According to r2SCAN, DyYCu2O2Se2 (P4mm) has a dNN(Dy–O) of 2.23 Å, a dNN(Y–O) of 2.23 Å and a dNN(Cu–Se) of 2.50 Å.
At the r2SCAN+rVV10 level, CoPtS4 (C2/m) shows an absorption cross section per unit volume of a small sphere in water from 400 to 700 nm of 11 μm²/μm³ and an absorption cross section per unit volume of a small sphere in water from 700 to 1350 nm of 6.4 μm²/μm³.
According to r2SCAN+U, CrZrNbO6 (P42nm) has a ⟨q_Bader⟩(Cr) of 1.93 e, a ⟨q_Bader⟩(Zr) of 2.71 e, a ⟨q_Bader⟩(Nb) of 2.91 e and a ⟨q_Bader⟩(O) of -1.26 e.
According to r2SCAN+rVV10, the 119Sn Mössbauer parameters of Sn2Sb2Se5 (P-3m1) has an isomer shift at Sn nuclei (CaSnO3 or SnO2 standard) of 3.66 mm/s, a Sn Mössbauer ΔEQ of 0.03 mm/s, a principal component of the electric field gradient at the tin site of -0.35 ×10²¹ V/m² and a quadrupole asymmetry parameter for tin of 0.00.
At the r2SCAN level, Ca2RuGaN (P4/mmm) shows a number of electrons in occupied 2p states per N atom of 4.3 and a barycentre of the filled part of the N 2p band referenced to the Fermi energy of -4.69 eV.
At the r2SCAN level, Zr3AuAl3 (Cmcm) shows an orbital-resolved DOS at EF for Zr 4d (eV⁻¹ per Zr atom) of 0.95, an orbital-resolved DOS at EF for Au 5d (eV⁻¹ per Au atom) of 0.11 and an orbital-resolved DOS at EF for Al 3p (eV⁻¹ per Al atom) of 0.20.
According to HSE06, MgMnV(PO4)2F2 (P1) has a calculated Eg (direct) of 1.65 eV.
At the r2SCAN+U level, Rb4NaPu3O8 (C2/m) shows a principal component of the electric field gradient at the sodium site of 1.04 ×10²¹ V/m², a quadrupole asymmetry parameter for sodium of 0.32, a Na quadrupolar coupling magnitude of 2.62 MHz and a highest Na NQR frequency of 1.33 MHz.
At the r2SCAN level, ZrPdSb (Pnma) shows a number of electrons in occupied 5p states per Sb atom of 3.6 and a barycentre of the filled part of the Sb 5p band referenced to the Fermi energy of -4.23 eV.
At the r2SCAN level, potassium diuranate (K2U2O7) (Imma) shows an average Bader volume of K of 20.2 Å^3, an average Bader volume of U of 14.5 Å^3 and an average Bader volume of O of 16.6 Å^3.
At the r2SCAN level, V3Fe5 (Cmmm) shows an average Bader volume of V of 10.5 Å^3 and an average Bader volume of Fe of 13.4 Å^3.
According to r2SCAN+rVV10, UI2F (R3m) has a formation enthalpy of -2.2 eV atom⁻¹.
At the r2SCAN level, FeRuIr4 (Pmmm) shows a B0 of 323 GPa.
At the r2SCAN level, Nb12WAl3 (Pmmm) shows a plasma energy of 2.93 eV, a √⟨v_F²⟩ of 2.48 ×10⁵ m/s, an interconnect figure of merit ρλ of 15.5 ×10⁻¹⁶ Ω m², a smallest intraband plasma frequency of 2.68 eV, a largest intraband plasma frequency of 3.07 eV and a ρλ along the most favorable axis of 14.3 ×10⁻¹⁶ Ω m².
According to r2SCAN, Sc3Rh4As4 (Immm) has a dNN(Rh–As) of 2.41 Å and a dNN(Sc–As) of 2.86 Å.
According to r2SCAN, CuZn2MnSe4 (I-42m) has a logarithmic volume derivative of the magnetic moment of 0.47 and an inverse volume compressibility of 62.9 GPa.
According to r2SCAN, Cs2Li2B2P4O15 (P-1) has a dNN(B–O) of 1.45 Å, a dNN(P–O) of 1.49 Å, a dNN(Li–O) of 1.87 Å and a dNN(Cs–O) of 3.06 Å.
At the r2SCAN level, Fe6GeSi (P4/mmm) shows an absorption cross section per unit volume of a small sphere in water from 400 to 700 nm of 16 μm²/μm³ and an absorption cross section per unit volume of a small sphere in water from 700 to 1350 nm of 7.0 μm²/μm³.
At the r2SCAN level, Ag7Au3In2 (Cmmm) shows a density of states at the Fermi energy including spin-orbit interaction of 0.27 per eV per atom.
According to r2SCAN, Cd2OS (Cmc21) has a DOS effective mass md* of the conduction band of 0.12 m0, a conduction band effective density of states Nc at room temperature of 1.1e+18 cm^-3, a splitting between the lowest and second-lowest conduction bands of 2.01 eV, a hole effective mass of 0.77 m0, a hole density-of-states effective mass of 2.8 m0 and an effective density of states for holes at room temperature of 1.1e+20 cm^-3.
According to r2SCAN, LaYNi10 (Pmmm) has a density of states at the Fermi energy of 0.70 per eV per atom.
According to r2SCAN shifted to the HSE06 gap+SOC, Na2UO4 (Pccn) has a real part of the refractive index for E ∥ a at 589 nm of 1.91, a refractive index along the b axis at 589 nm of 1.89 and a nc(589 nm) of 1.90.
According to r2SCAN, ZrBi (Cmcm) has a number of electrons in occupied 4d states per Zr atom of 3.1, a barycentre of the filled part of the Zr 4d band referenced to the Fermi energy of -1.58 eV, a number of electrons in occupied 6s states per Bi atom of 1.7, a barycentre of the filled part of the Bi 6s band referenced to the Fermi energy of -11.05 eV, a number of electrons in occupied 6p states per Bi atom of 3.5 and a barycentre of the filled part of the Bi 6p band referenced to the Fermi energy of -2.78 eV.
According to r2SCAN, Y4MgCu5 (P4/mmm) has an ε2^inter(3 eV) of 7.2 and an ε2^inter(5 eV) of 6.6.